{"compound": "AlMg2Ac4LaSi2N10", "space_group": "No. 11", "method": "r2SCAN+rVV10", "B_0 [GPa]": 138}
{"compound": "TiHf3RbN5", "space_group": "No. 156", "method": "DFT-r2SCAN", "B_0 [GPa]": 166}
{"compound": "Bi3CuZr2", "space_group": "No. 115", "method": "DFT-r2SCAN", "B_0 [GPa]": 85}
{"compound": "BeZnSe2", "space_group": "No. 29", "method": "DFT-r2SCAN", "B_0 [GPa]": 71}
{"compound": "ZrNi2Sb", "space_group": "No. 194", "method": "DFT-r2SCAN", "B_0 [GPa]": 159}
{"compound": "IrRuLaSi2", "space_group": "No. 119", "method": "DFT-r2SCAN", "B_0 [GPa]": 141}
{"compound": "Sc4Cu3Ba3O12", "space_group": "No. 140", "method": "r2SCAN+U", "B_0 [GPa]": 133}
{"compound": "Ba4Fe3Cr(SO4)8", "space_group": "P1", "method": "r2SCAN+U", "B_0 [GPa]": 46}
{"compound": "La2NiBi", "space_group": "Pnma", "method": "DFT-PBEsol", "B_0 [GPa]": 55}
{"compound": "GaAsSe", "space_group": "No. 156", "method": "DFT-r2SCAN", "B_0 [GPa]": 21}
{"compound": "inverse perovskite SnCa3O", "method": "DFT-r2SCAN", "B_0 [GPa]": 60}
{"compound": "HgLiI3", "space_group": "No. 1", "method": "r2SCAN+rVV10", "B_0 [GPa]": 13}
{"compound": "MnIn2I4", "space_group": "I-42m", "method": "r2SCAN+U+rVV10", "B_0 [GPa]": 12}
{"compound": "Ba2NbAs3", "space_group": "Pnma", "method": "r2SCAN+rVV10", "B_0 [GPa]": 41}
{"compound": "CsSiB2", "space_group": "I4/mmm", "method": "r2SCAN+rVV10", "B_0 [GPa]": 37}
{"compound": "Ir2BaC", "space_group": "No. 123", "method": "DFT-r2SCAN", "B_0 [GPa]": 127}
{"compound": "CsLaIr4Ge2Si2", "space_group": "P4mm", "method": "DFT-r2SCAN", "B_0 [GPa]": 71}
{"compound": "GaFe2B2", "space_group": "No. 141", "method": "DFT-r2SCAN", "B_0 [GPa]": 228}
{"compound": "ordered MgTe0.25Se0.75", "space_group": "No. 187", "method": "DFT-r2SCAN", "B_0 [GPa]": 61}
{"compound": "CaSr2F6", "space_group": "No. 71", "method": "r2SCAN+rVV10", "B_0 [GPa]": 82}
{"compound": "Zr8Ge8Sb2AsTe5", "space_group": "No. 25", "method": "DFT-r2SCAN", "B_0 [GPa]": 50}
{"compound": "Ni16Si31B", "space_group": "No. 217", "method": "DFT-r2SCAN", "B_0 [GPa]": 166}
{"compound": "GeSi2O6", "space_group": "No. 5", "method": "DFT-r2SCAN", "B_0 [GPa]": 42}
{"compound": "Na16Li4H2(CH3)(CN2)8(NH2)", "space_group": "No. 1", "method": "r2SCAN+rVV10", "B_0 [GPa]": 36}